Simulation summary

| Crystal | Symmetry | Case | Theory | Remark | Result |
|---|---|---|---|---|---|
| AgZnGa | I4mm | (100) surface, 12.1 Å film | HISS | doubtful | DOS within ~0.2 eV of EF 0.200 states/eV per atom |
| Ge5Si | No. 5 | neutral Ge monovacancy (V_Ge) (site 2 of 6), in the silicon-rich limit, using a cell of 48 atoms | DFT (r2SCAN) | - | formation energy E_f 3.13 eV |
| hafnium tantalum molybdenum silicide Hf2TaMoSi2 | No. 31 | - | PET-OMAD-S (machine-learned potential) | without LO-TO splitting | ω_max(Γ) 401 cm⁻¹ |
| ordered Sn2HgSeS0.5Te1.5 | No. 6 | - | PBE0-1/3 | - | median optical transition energy E_med 3.665 eV |
| cesium gallium bromide CsGaBr4 | No. 62 | (100) face, 6.1 Å thin film | hybrid DFT (HSE06) | - | calculated direct gap Eg,dir 5.214 eV |
| intermetallic CuInSn | No. 216 | (110) face, 17.8 Å thin film | hybrid DFT (HSE06) | doubtful: it includes the strain energy of another functional's geometry | surface energy per unit area 0.58 J/m² |
| Au3Sn2 | Fdd2 | (010) surface, 7.0 Å film | DFT (LDA) | doubtful | DOS within ~0.2 eV of EF 0.444 states/eV per atom |
| BaPtTeO6 | No. 149 | (11-20) face, 7.9 Å thin film | SevenNet-l3i5 (machine-learned potential) | doubtful: the cells may differ in a second way, such as a distortion that only some of them made, so their differences needn't come from the stated change | surface energy per unit area 0.94 J/m² |
| intermetallic TiNbMo2Al12 | No. 139 | neutral Al monovacancy (V_Al) (next to 8 Al and 4 Mo), supercell size: 32 atoms | DFT-PBEsol | - | DOS within ~0.4 eV of EF 0.258 states/eV per atom |
| cesium mercury fluoride Cs2HgF6 | No. 225 | - | DFT (r2SCAN) | - | DOS within ~0.4 eV of EF 0.609 states/eV per atom |
| intermetallic ScZr4Cu | No. 123 | (110) face, 6.7 Å thin film | hybrid DFT (HSE06) | - | DOS within ~0.2 eV of EF 1.081 states/eV per atom |
| intermetallic Ni2In3 | No. 164 | substitutional Au impurity at the Ni site (Au_Ni), 1-in-12 replacement | SG4 | - | DOS within ~0.4 eV of EF 0.331 states/eV per atom |
| Ge5Si9C2 | Pmm2 | neutral Ge vacancy (next to 2 C and 2 Si), 32-atom cell, from the pure elements | DFT (r2SCAN) | - | formation energy E_f 2.72 eV |
| intermetallic Fe2Co3Ni2 | - | thin (100)-oriented layer, thickness t ≈ 8 Å (ordered-cell indices), Ru substitution at the outermost Fe sites | DFT-PBEsol | - | DOS within ~0.2 eV of EF 1.127 states/eV per atom; spin polarisation of the electronic states near the Fermi level -31.49 %; maximum local spin moment 2.655 Bohr magnetons |
| Ag2ZnSiS4 | Pc | Sb substituting for Si, 1 in 4 | r2SCAN+rVV10 | - | net magnetic moment of the simulation cell (spin only) 1 Bohr magnetons; maximum local spin moment 0.200 Bohr magnetons |
| intermetallic NiAu4Zn3 | No. 123 | (110) face, 8.8 Å thin film | DFT (r2SCAN) | - | average nearest-neighbour interatomic distance 2.641 Å; film thickness measured between the outermost atomic centers 6.886 Å; minimum atomic pair distance r_min 2.568 Å |
| Na3AgAl2B2S8 | C2 | - | DFT (r2SCAN) | - | hole effective mass (harmonic mean over directions) 1.177 m0; median optical transition energy E_med 7.008 eV |
| Hf3Zr2CN4 | No. 107 | - | DFT-PBEsol | - | formation energy -1.72 eV per atom |
| silver indium selenide AgInSe2 | No. 166 | substitutional C impurity at the Se site (C_Se), C doping level: 7.14% | optPBE-vdW | - | calculated energy of the lowest unoccupied state relative to the highest occupied state 0.000 eV |
| intermetallic CaV2Ga4 | No. 139 | neutral antisite vanadium on the Ca sublattice, 28-atom cell, μi = μi(pure element) | SevenNet-l3i5 (machine-learned potential) | - | formation energy E_f 1.43 eV |
| Ti2C | I41/amd | Cu substituting for Ti, 1 in 16 | DFT (r2SCAN) | - | DOS within ~0.4 eV of EF 0.604 states/eV per atom |
| intermetallic Sc2Zn3In3 | No. 47 | substitutional Nb impurity at the Sc site (Nb_Sc), Nb doping level: 25% | r2SCAN+SOC | - | DOS within ~0.4 eV of EF 0.345 states/eV per atom |
| La4YIn5 | P4/mmm | (110) surface, 10.8 Å film | r2SCAN+D3(BJ)+SOC | - | work function 2.97 eV |
| intermetallic RbMgBi | No. 129 | (100) face, 7.4 Å thin film | revTPSS | - | IP 3.38 eV |